Calculated properties

crystal; space group; case; method; remark; result; experimental value
Ga8Te4Se3S; P3m1; -; PBE+D3(BJ); -; volume per atom 26.7 Å³ per atom; -
Sr2SnRuO6; I4/m, No. 87; -; PBEsol; -; volume per atom 12.6 Å³ per atom; -
SrHgPBr; Pmm2, No. 25; +1% uniaxial strain along [001]; PET-OMAD-S+D3(BJ) (machine-learned potential); -; volume per atom 27.0 Å³ per atom; -
rock-salt CaSe; Fm-3m; -; PBE; -; volume per atom 26.6 Å³ per atom; -
Ge3C; R3m, No. 160; -; r2SCAN; -; average DOS within approximately ±0.2 eV of the Fermi level 0.114 states/eV per atom; -
SiO2; Pna21; +0.75% shear strain between [100] and [010]; PBEsol; -; electron effective mass 0.53 m_0; SiO2 (amorphous): electron mass 0.5 m_e (film, tunnelling effective mass, thermally grown thin oxide, Fowler-Nordheim tunnelling)
Re2S3Se; R3m; on the lattice of W2S3Se; PBE+D3(BJ); -; calculated E_gap 0.00 eV; -
MoTe2 (molybdenum(IV) telluride); -; sheet; Stillinger-Weber (force field); without LO-TO splitting; highest optical phonon frequency at Γ 331 cm⁻¹; -